Simulation summary

r2SCAN meta-GGA gives Na3Cr3TiS8 (space group R-3m, No. 166) an energy above hull of 7 meV/atom, a cohesive energy of 4.11 eV/atom and a density of 3.11 g/cm³.
r2SCAN+rVV10 shifted to the HSE06 gap gives Si2Te2I (space group P-1, No. 2) a calculated onset above band gap of 0.46 eV, an onset of direct absorption at 10 per μm of 2.73 eV, a direct absorption at 589 nm of 0.00 per μm and an efficiency of an ideal solar cell 0.5 μm thick by direct absorption of 11.1 %.
r2SCAN meta-GGA gives the 151Eu Mössbauer spectrum of EuMn2O3 (space group P-3m1) an isomer shift against EuF3 (Eu) of -7.5 mm/s, a quadrupole coupling (Eu) of -20.61 mm/s, a field gradient Vzz (Eu) of -16.4 ×10²¹ V/m² and a field gradient's asymmetry (Eu) of 0.00.
r2SCAN shifted to the HSE06 gap predicts that Li2BaCaAs2 (space group P-3m1, No. 164) has a calculated onset above band gap of 0.41 eV, an onset of direct absorption at 10 per μm of 2.27 eV, a direct absorption at 589 nm of 3.9 per μm and an efficiency of an ideal solar cell 0.5 μm thick by direct absorption of 20.1 %.
r2SCAN meta-GGA predicts that AuCu3-type YTl3 (space group Pm-3m, No. 221) has a unscreened plasma energy of free electrons of 6.52 eV, a lowest plasmon of 11.10 eV, a plasmonic quality −ε1/ε2 at 633 nm of 0.98, a sunlight absorbed by an opaque piece of 24 %, a daylight through a 10 nm film of 24 % and a mean interband ε2 from 800 to 2500 nm of 43.
r2SCAN meta-GGA predicts that LiAg3Np2S6 (space group C2/m) has a sizes of spin moments (with spin-orbit coupling, Np) of 2.64 μB.
HSE06 hybrid DFT predicts that La4GeTe3 (space group Cmmm, No. 65) has a calculated band gap of 0.00 eV.
r2SCAN meta-GGA predicts that La3IrC4 (space group C2/m, No. 12) has an elastic constant (C11) of 258 GPa, an elastic constant (C12) of 41.3 GPa, an elastic constant (C13) of 78.1 GPa, an elastic constant (C22) of 156 GPa, an elastic constant (C23) of 69.3 GPa and an elastic constant (C33) of 132 GPa.
HSE06 hybrid DFT gives Ba2CuSn2F14 (space group C2/c, No. 15) a sizes of the largest moments within atomic spheres (Cu) of 0.79 μB.
r2SCAN meta-GGA predicts that Pt5Cu2Au (space group Pbam, No. 55) has a nearest neighbours (Pt–Cu) of 2.70 Å, a nearest neighbours (Pt–Pt) of 2.72 Å and a nearest neighbours (Cu–Au) of 2.74 Å.
r2SCAN meta-GGA gives AgMgAlF6 (space group P-31c, No. 163) a shear modulus of 20.8 GPa, a Young's modulus of 55.9 GPa, a Poisson ratio of 0.35, a density of 3.90 g/cm³, a hydrostatic bulk modulus of 53.6 GPa and a universal anisotropy index of 1.3.
r2SCAN meta-GGA gives CaY2Ru (space group P4/mmm, No. 123) a mean Bader basin volume (Ca) of 21.9 Å³, a mean Bader basin volume (Y) of 28.1 Å³ and a mean Bader basin volume (Ru) of 34.0 Å³.